{"formula": "gas-phase reaction LaCp3(PMe3) → LaCp3 + PMe3", "xc": "a collision-limit estimate on ωB97M-V//PBE0-D3(BJ)", "remark": "not checked against measurements", "log10 of an upper bound on the high-pressure rate constant in s⁻¹ at 200 °C": 9.0, "log10 of an upper bound on the high-pressure rate constant in s⁻¹ at 300 °C": 10.7, "log10 of an upper bound on the high-pressure rate constant in s⁻¹ at 400 °C": 11.9}
{"formula": "isolated neutral Ni–Ba diatomic system", "case": "lowest electronic state found, relative to the separate atoms", "xc": "scalar-relativistic ωB97M-V", "remark": "not checked against measurements", "interatomic potential energy U(r) at r = 1.3 Å [eV]": 34.32, "interatomic potential energy U(r) at r = 1.4 Å [eV]": 20.83, "interatomic potential energy U(r) at r = 1.5 Å [eV]": 12.25, "interatomic potential energy U(r) at r = 1.6 Å [eV]": 6.831, "interatomic potential energy U(r) at r = 1.8 Å [eV]": 1.432, "interatomic potential energy U(r) at r = 2 Å [eV]": -0.420}
{"formula": "methylated amorphous SiO2 (a model of SiOCH), with 2.8 Si-CH3 and 1.4 OH per nm²", "case": "reaction O-H* + Hf(NMe2)4 → O-Hf(NMe2)3* + HNMe2 (Hf(NMe2)4 = tetrakis(dimethylamido)hafnium) at a full inhibitor layer of (dimethylamino)trimethylsilane (bound by SiMe3(NMe2) + H* → SiC3H9* + C2H7N; 0.7 per nm²), 1.45 nm² cell", "xc": "optB88-vdW//r²SCAN+rVV10", "remark": "not checked against measurements; one patch of a glass that a learned potential made; the slab may have a lower form", "adsorbed-product state energy with respect to the isolated reactants [eV]": -1.80, "energy of the separated products relative to the separated reactants [eV]": -1.15}
{"formula": "cubic NiSi2", "sg": "Fm-3m", "case": "substitutional Ni on the Si sublattice paired with a single Si vacancy", "xc": "RPBE", "remark": "the same calculation in r2SCAN missed its lab check on diffusion in compounds; which defect holds an off-stoichiometry is unsure", "diffusion activation energy Q, E_f + Em, stoichiometric composition at 300 °C [eV]": 3.01}
{"formula": "amorphous Al2O3 with 7.2 OH per nm²", "case": "reaction O-H* + MoO2Cl2 → O-MoO2Cl* + HCl at a full inhibitor layer of dichlorodimethylsilane (bound by SiMe2Cl2 + H* → SiC2H6Cl* + HCl; 3.6 per nm²), less one molecule per cell,, 1.11 nm² cell", "xc": "rev-vdW-DF2//r²SCAN+rVV10", "remark": "not checked against measurements; one patch of a glass that a learned potential made; the slab has a lower form", "transition-state energy referenced to the reactants at infinite separation [eV]": 0.78, "Ea from the adsorbed state [eV]": 1.31, "adsorbed-product state energy with respect to the isolated reactants [eV]": 0.48, "energy of the separated products relative to the separated reactants [eV]": 0.20}
{"formula": "isolated neutral C–Ru diatomic system", "case": "lowest electronic state found, spin-unrestricted", "xc": "scalar-relativistic CCSD(T)", "remark": "unlike r2SCAN's", "N↑ − N↓ at 0.15 Å separation": 0.00}
{"formula": "hexagonal La2O3", "sg": "P-3m1", "case": "oxygen-site nitrogen (N(O)), charge 0, spin 1/2, on the O site with 6 La at a mean 2.73 Å, about D3d symmetry, nucleus: N with 6 La at 2.76 to 2.77 Å and 6 O at 3.14 to 3.15 Å, part of the defect and with the most spin", "xc": "hybrid DFT (HSE06)", "PAW-sphere p spin population of the atom [electrons]": 0.528}
{"formula": "an isolated pair of neutral Rh and Cs atoms", "case": "lowest electronic state found, classical scattering by the repulsive part of the potential, by centre-of-mass energy", "xc": "scalar-relativistic r²SCAN", "remark": "not checked against measurements", "σMT(E = 100 eV) [Å²]": 5.25, "σMT(E = 300 eV) [Å²]": 3.51, "σMT(E = 1000 eV) [Å²]": 2.01, "σMT(E = 3000 eV) [Å²]": 1.09}
{"formula": "clean W(110)", "case": "AlCl3 adsorbed, 1.13 nm² cell, gas at 10 Pa", "xc": "transition-state theory on rev-vdW-DF2//r²SCAN+rVV10", "remark": "this method missed its lab check on desorption", "log10 of the equilibrium fractional coverage by the intact molecule at 250 °C, ignoring reactions": 0.0}
{"formula": "beta-N4Si3", "sg": "P63/m", "case": "magnesium–hydrogen defect pair (Mg(Si)–H(i)), charge 0, spin 1/2, about Cs symmetry, nucleus: Si with 4 N at 1.74 Å, 3.3 Å from the atom with the most spin, mean of 2 alike", "xc": "DD-PBE0 on HSE06 geometries", "remark": "the isotropic part lacks core polarization", "A_iso(²⁹Si) [MHz]": 3.81, "anisotropic ²⁹Si hyperfine constant b (A∥ = a + 2b) [MHz]": -0.48}
{"formula": "Ir(111), with a quarter layer of O in fcc hollows (2×2)", "case": "C atom (bonded to 3 H and N; C-N 1.40 Å; one of 2 alike) of intact adsorbed SiMe2(NMe2)2, coverage 0.98 per nm²", "xc": "PBEsol ΔSCF on r²SCAN+rVV10 geometries", "remark": "its lab check passed, but had no case like this", "C 1s binding energy (referenced to the Fermi level, calibrated to one measured line) [eV]": 284.75}
{"formula": "Si–Si bond oxidation in Si(OH)3-SiH3 (Si cluster model) by aqueous HO2⁻", "case": "3 further explicit waters, etchant at 1 mol/L, multistep oxidation", "xc": "ωB97M-V/SMD//B3LYP-D4", "remark": "this method missed its lab check", "Δ‡G at 25 °C (greatest increase from the reactants or any preceding local minimum) [kJ mol⁻¹]": 30.9, "log10 of the Eyring rate constant per bond (s⁻¹) at 25 °C and 1 M etchant": 7.4, "log10 of the bimolecular Eyring rate constant per bond (L mol⁻¹ s⁻¹, 25 °C, dilute limit)": 9.1}
{"formula": "amorphous InGaZnO4 with 6.9 OH per nm²", "case": "surface O atom (bonded to 2 Zn, and to Hf of the adsorbate; 0.2 Å below the adsorbate-free surface's top heavy atom) beside the adsorbed product of the step O-H* + O-HfCl3* → (O)2HfCl2* + HCl (earlier: HfCl4 binds at O-H and loses Cl as HCl), coverage 0.86 per nm²", "xc": "r²SCAN on r²SCAN+rVV10 geometries", "remark": "one small patch, and a learned potential made the glass; the surface is metastable, as it has a lower form; the product may have lower forms", "Bader charge on O in the ground state [e]": -1.25, "final-state partial charge on O from Bader analysis, including the charge of the core hole [e]": -0.76}
{"formula": "near-interfacial H_i defect in the SiO2-on-4H-SiC(1-100) structure", "case": "2.9 Å into the 4H-SiC from interface 1, bonded to 1 C + 1 Si at charge +1, bonded to 3 Si at charge -1", "xc": "hybrid DFT (HSE06)", "remark": "one site in one model", "net spin magnetic moment in charge state +1 [μB]": 0.00, "shortest bond distance from the H atom, to a neighbouring C, charge state +1 [Å]": 1.092, "IAO partial charge on H (charge state +1) [e]": 0.11}
{"formula": "sinoite (N2OSi2)", "case": "silicon-site tungsten (W(Si))", "xc": "DD-RSH-CAM", "zero-phonon line energy E_ZPL for capture of an electron by the defect with charge +1 [eV]": 4.36, "relaxation energy for electron capture in charge state +1 [eV]": 0.97, "⟨ħω⟩ (e⁻ capture, initial q = +1) [meV]": 115, "HR factor S, lower limit (e⁻ capture, charge state +1)": 8.5, "classical barrier for electron capture by multiphonon emission at a center of charge +1 [eV]": 2.94, "emission peak energy for radiative electron capture in charge state +1 [eV]": 3.39}
{"formula": "isolated neutral Mg–Ga diatomic system", "case": "lowest electronic state found, spin-unrestricted", "xc": "scalar-relativistic r²SCAN", "S² expectation value at an internuclear distance of 1.1 Å": 3.75, "S² expectation value at an internuclear distance of 1.2 Å": 3.75, "S² expectation value at an internuclear distance of 1.3 Å": 3.75, "S² expectation value at an internuclear distance of 1.4 Å": 3.75, "S² expectation value at an internuclear distance of 1.5 Å": 3.75, "S² expectation value at an internuclear distance of 1.6 Å": 3.75}